First-principles data

According to GGA-PBE, t-LaNbO4 (-0.75% (001) biaxial strain) has a lattice strain Δd/d0 of the (001) planes of 0.691 %.

At the GGA-PBEsol level, Ti2TaNbRu4 (space group P4/mmm) (-1% (001) biaxial strain) shows a lattice strain Δd/d0 of the (001) planes of 1.504 %.

At the GGA-PBE level, CuAu-I ordered InGaAs2 (space group P-4m2) (-0.75% biaxial strain in the (001) plane) shows a lattice strain Δd/d0 of the (001) planes of 0.723 %.

According to GGA-PBE, RuCoNi2Si8 (space group P4mm) (+0.5% (001) biaxial strain) has a lattice strain Δd/d0 of the (001) planes of -0.610 %.

At the GGA-PBEsol level, HfZr3O8 (space group P-4m2) (-1.5% (001) biaxial strain) shows a lattice strain Δd/d0 of the (001) planes of 0.697 %.

According to GGA-PBEsol, Cd2SSe (space group P-4m2) (+4.5% (001) biaxial strain) has a lattice strain Δd/d0 of the (001) planes of -6.988 %.

According to GGA-PBEsol, Mn3FeNi4 (space group P4/mmm) (+2% (001) biaxial strain) has a lattice strain Δd/d0 of the (001) planes of -3.267 %.

At the GGA-PBE level, Ba2TiSnO6 (space group P4/mmm) (+1% (001) biaxial strain) shows a lattice strain Δd/d0 of the (001) planes of -0.656 %.

According to GGA-PBEsol, MoAs (space group I4_1md) (+0.5% (001) biaxial strain) has a lattice strain Δd/d0 of the (001) planes of -0.561 %.

At the GGA-PBE level, HfSnSi2O8 (space group I-4m2) (-1.2% (001) biaxial strain) shows a lattice strain Δd/d0 of the (001) planes of 0.797 %.

According to GGA-PBEsol, chalcopyrite CuGaSe2 (space group I-42d) (-1.6% biaxial strain in the (001) plane) has a lattice strain Δd/d0 of the (001) planes of 1.922 %.

According to r²SCAN, Ti3Pt2NiGe3 (space group I-4m2) (+2.4% (001) biaxial strain) has a lattice strain Δd/d0 of the (001) planes of -2.475 %.

According to GGA-PBEsol, Pb2ZrTiO6 (space group I4mm) (-2% (001) biaxial strain) has a lattice strain Δd/d0 of the (001) planes of 4.156 %.

According to rev-vdW-DF2, Fe3CoTe4 (space group P-4m2) (+1.5% (001) biaxial strain) has a lattice strain Δd/d0 of the (001) planes of -1.232 %.

At the GGA-PBEsol level, SiGe (space group I-4m2) (-1.6% (001) biaxial strain) shows a lattice strain Δd/d0 of the (001) planes of 1.238 %.

According to GGA-PBEsol, YSc2InN4 (space group I-4m2) (+1.5% biaxial strain in the (001) plane) has a lattice strain Δd/d0 of the (001) planes of -0.945 %.

At the r²SCAN level, BaTiO3 (space group I4/m) (-2% (001) biaxial strain) shows a lattice strain Δd/d0 of the (001) planes of 1.458 %.

At the GGA-PBEsol level, Sr2ZrTiO6 (space group P4/mcc) (+3% biaxial strain in the (001) plane) shows a lattice strain Δd/d0 of the (001) planes of -1.611 %.

According to DFT-LDA, ZrTiSe4 (space group I-4m2) (+4.5% (001) biaxial strain) has a lattice strain Δd/d0 of the (001) planes of -3.356 %.

According to GGA-PBE, KIr4O8 (space group I4/m) (-1% (001) biaxial strain) has a lattice strain Δd/d0 of the (001) planes of 0.410 %.

According to GGA-PBEsol, Hf2TiCN2 (space group I4mm) (-0.5% (001) biaxial strain) has a lattice strain Δd/d0 of the (001) planes of 0.197 %.

According to GGA-PBE, Cu6InSn (space group P4/mmm) (+0.5% (001) biaxial strain) has a lattice strain Δd/d0 of the (001) planes of -0.478 %.

According to GGA-PBE, Zn2SSe (space group P-4m2) (+1% (001) biaxial strain) has a lattice strain Δd/d0 of the (001) planes of -1.150 %.

According to GGA-PBE, EuTa2O6 (space group P4/mmm) (-1.6% (001) biaxial strain) has a lattice strain Δd/d0 of the (001) planes of 1.001 %.